Compound; Space group; Method; Computed energy band gap [eV]; experimental value
2H-WSe2; P63/mmc; HSE06 with spin-orbit coupling; 1.41; band gap = 1.2 eV (n-type)